SrAgVF6 in P-31c was studied in PBE+U, where its largest atomic spin magnetic moment equals 1.890 μ_B.
Cs2SeBrF6 in Fm-3m, No. 225 was studied in PET-MAD-S 1.6 (machine-learned potential), where its average volume per atom equals 22.6 Å3/atom.
Within GW (G0W0 from PBE), ordered W0.5Mo0.5Te2 in P-6m2, No. 187 is found to have a calculated energy band gap of 1.08 eV.
ordered Si0.5Sn0.5 in Imm2, No. 44 (biaxially strained by +2.4% in the (001) plane) was studied in LDA, where its strain energy equals 10.09 meV/atom and its mean in-plane normal stress in the tension-positive convention equals 2.507 GPa.
Nd3NiAlS7 in P6_3, No. 173 was studied in PBE, where its average volume per atom equals 21.8 Å3/atom.
molybdenum phosphide in P-6m2, No. 187 (+2% biaxial strain in (0001), no Poisson relaxation) was studied in PBE, where its DOS near EF (about ±0.2 eV) equals 0.467 states/eV per atom, its Fermi velocity averaged over the Fermi surface equals 5.371 10⁵ m/s, its strain energy equals 15.54 meV/atom and its mean in-plane normal stress in the tension-positive convention equals 8.336 GPa.
Within r²SCAN, Si2CGe in R3m (remark: doubtful: it includes the strain energy of another functional's geometry) is found to have a formation energy per atom of 0.36 eV/atom.
In3As2Sb in Imm2, No. 44 was studied in PBE (remark: doubtful: it includes the strain energy of another functional's geometry), where its formation energy per atom equals -0.18 eV/atom.
Within PBEsol, Zr3Cu4Ge2 in P-62m is found to have a DOS near EF (about ±0.2 eV) of 0.363 states/eV per atom.
HfTa2 in Fd-3m, No. 227 (using the HfV2 cell parameters) was studied in WC, where its DOS near EF (about ±0.2 eV) equals 1.328 states/eV per atom.
ZrMoS4 in Cm was studied in GFN1-xTB (tight binding) (remark: doubtful: it relaxed to a cell whose proportions differ from the given one's by over 8%), where its lowest q = 0 optical phonon frequency ν_opt (minus sign if imaginary) equals 96.84 1/cm.
ordered NiGe0.5Si0.5 in Pmc2_1, No. 26 (+1.5% [001]/[010] shear strain) was studied in SevenNet-0 (machine-learned potential), where its strain energy equals 0.643 meV/atom and its τ_shear equals 1.060 GPa.
ordered Hf0.4Zr0.4Ti0.2N in R-3m, No. 166 (+1% biaxial strain in (0001), no Poisson relaxation) was studied in PBEsol, where its average nearest-neighbor distance ⟨dNN⟩ equals 2.234 angstrom, its distance from nitrogen to the closest atom in its first coordination shell equals 2.199 angstrom and its longest center-to-vertex distance in the N coordination polyhedron equals 2.309 angstrom.
Within PBE, a sheet of Sc2Te3 (+1% uniaxial strain along a shortest lattice vector) is found to have a valence band maximum below the vacuum level of 5.32 eV.
RhPd in P4/mmm was studied in r²SCAN, where its DOS near EF (about ±0.2 eV) equals 1.653 states/eV per atom and its Fermi velocity averaged over the Fermi surface equals 3.706 10⁵ m/s.
Within PBE, Sr6Ru2ZnO12 in C2/m, No. 12 (biaxially strained by +1.5% in the (001) plane) is found to have a length of lattice vector a of 16.93 angstrom, a unit-cell parameter b of 5.635 angstrom, a lattice constant c of 6.924 angstrom, a ρ_calc of 5.423 g/cm^3, an average nearest-neighbor distance ⟨dNN⟩ of 2.115 angstrom and a distance from zinc to the closest atom in its first coordination shell of 2.067 angstrom.
sodium hexafluorophosphate in Fm-3m, No. 225 was studied in HSE06, where its calculated direct band gap equals 9.641 eV.
Within PBEsol, L10 TiGa is found to have a DOS near EF (about ±0.2 eV) of 0.708 states/eV per atom and a Fermi velocity averaged over the Fermi surface of 4.216 10⁵ m/s.
Within PBE, In2GaNAs2 in P3m1, No. 156 (under 1.5 GPa pressure) is found to have an average volume per atom of 22.8 Å3/atom.
Al6PAs5 in Pm, No. 6 (biaxially strained by -1.5% in the (001) plane) was studied in PBEsol, where its calculated direct band gap equals 1.179 eV.
Within PET-OMAD-S (machine-learned potential), Lu4RuAuAg2 in R-3m, No. 166 is found to have a bulk modulus of 96 GPa.
Within PET-OMat-S (machine-learned potential), LiAlS2 in R3m is found to have an average volume per atom of 20.1 Å3/atom.
RuNi3GeSi3 in R3, No. 146 was studied in MACE-MPA-0 (machine-learned potential) (remark: without LO-TO splitting), where its highest optical phonon frequency at Γ equals 326 1/cm.
Ruddlesden-Popper strontium orthotitanate in I4/mmm, No. 139 was studied in HSE06, where its calculated direct band gap equals 3.627 eV.